First-principles data

Within DFT (PBE), the (010) surface of Ta2NbC3 (space group Immm) (9.0 Å film) is found to have an average distance from each atom to its closest neighbor of 2.139 Å, a film thickness t from the outermost nuclear positions of 6.826 Å and a minimum interatomic distance of 2.047 Å. Within hybrid DFT (HSE06), Si2GeSn (space group R3m) is found to have a calculated energy gap of 0.6 eV. In2O3 (space group C2/m) was studied in WC, where its calculated smallest valence-to-conduction band gap at the same k-point equals 0.896 eV. As measured, In2O3 (cubic, Ia-3) has a band gap of 2.8 eV. Within DFT (PBEsol), the CaPbF<sub>4</sub>(010) surface (space group P2<sub>1</sub>/m) (7.5 Å thick film) is found to have an electron affinity of 2.0 eV. Within DFT (r2SCAN), CoNiSi4 (space group R-3m) is found to have a DOS near E<sub>F</sub> (about ±0.4 eV) of 0.174 states/eV per atom. Within HSE06@PBE, a two-dimensional structure of Ge<sub>2</sub>SiP<sub>3</sub> (space group Cm) (1L) is found to have a calculated smallest valence-to-conduction band gap at the same k-point of 2.518 eV. the Ba<sub>2</sub>Sn(010) surface (space group Pnma) (5.7 Å thick film) was studied in DFT (PBE), where its workfunction equals 2.0 eV. Mg6SiSnGe (space group Imm2) was studied in PET-OMat-S (machine-learned potential), where its B<sub>0</sub> equals 42 GPa. the MgAg(11-20) surface (space group R-3m) (4.5 Å thick film) was studied in DFT (LDA), where its average distance from each atom to its closest neighbor equals 2.779 Å, its film thickness t from the outermost nuclear positions equals 3.114 Å and its minimum interatomic distance equals 2.689 Å. A neutral Se-on-Te antisite in ordered PdTe<sub>0.5</sub>Se<sub>1.5</sub> (space group Pc) (24-atom supercell) was studied in DFT (PBE), where its DOS near E<sub>F</sub> (about ±0.4 eV) equals 0.589 states/eV per atom. Within DFT (PBEsol), the Sc<sub>2</sub>O<sub>3</sub>(0001) surface (space group R-3c) (7.2 Å thick film) is found to have an IP of 8.4 eV. Within DFT (PBE), rhodochrosite (CMnO3) is found to have a maximum spin magnetic moment on a single atom of 4.194 μB. When CMnO3 (R-3c) is measured, the ordered moment is 5 μB (calcite, for Mn).